DFT results

crystal	case	theory	remark	ΔEr (each adsorbed species calculated separately) [eV]
dissociation of MoO(N(CH3)2)* into Mo(N(CH3)2)* and O* on the Mo(110) surface	-	r2SCAN+rVV10//rev-vdW-DF2	this method puts whole depositions too far uphill	0.07
the reaction Ru(Me-amd)2* → Ru(CH3NC(CH2)NCH3)(Me-amd)* + H* on Ru(10-11)	Me-amd: N,N'-dimethylacetamidinate	r2SCAN+rVV10//rev-vdW-DF2	this method puts whole depositions too far uphill	-0.56